[HSE06] MgGeTeO6 in P-31c, no. 163, Sb at the Te position (Sb_{Te}) (remark: further charges may be stable): transition level above valence band (0/-1) = 1.13 eV, transition level below conduction band (0/-1) = 3.60 eV
[r²SCAN with HSE06 band edges] tetragonal YNbO4 in I41/a, Mg on Y's site: unpaired electrons (charge +2) = 1, unpaired electrons (charge +1) = 0.00, unpaired electrons (charge -1) = 0.00
[r2SCAN] rock-salt HgSe in Fm-3m, (110) surface, ending in half a plane of HgSe over HgSe: surface energy = 0.32 J/m2
[r2SCAN] CuRh2SSe3 in Fd-3m, no. 227, random mixed crystal: formation energy = -0.50 eV/atom
[r²SCAN+rVV10] CaSb2O4 in C2/m, no. 12, (100) slab, outermost layer Sb, subsurface SbO2: outer atoms move out from slab middle (Sb) = 0.01 Å
[r2SCAN] ZnSc4N2S in P-6m2, neutral Sc vacancy, site 2g at 0 0 0.36, Sc-rich: formation energy = 3.07 eV
[r2SCAN] six-layer hexagonal BaRuO3, (0001) slab, outermost layer a half-occupied layer of Ru, subsurface 3 O: surface energy = 1.29 J/m2
[r²SCAN+rVV10 with HSE06 band edges] RbSbS2 in P-1, S on Sb's site, site 2i at 0.31 0.42 0.85, in the growth that favours it most: formation energy with Fermi level in mid gap = 0.48 eV
[r2SCAN] Zr3Ru4In in R-3m, no. 166, (0001) slab, outermost layer In, subsurface Ru: work function = 4.53 eV
[r²SCAN+rVV10] ZnWO4 in C2/c, neutral Zn vacancy, Zn-rich: formation energy = 6.81 eV
[r2SCAN] Ca2RhCu3 in R-3m, no. 166, Sn at infinite dilution (remark: it replaces Cu; with a chemical potential of -0.16 eV for the replaced atom): heat of solution from its element = -0.72 eV
[r2SCAN] Cu2Hg0.5Co0.5SnS4 in I-42m, no. 121, random mixed crystal: formation energy = -0.42 eV/atom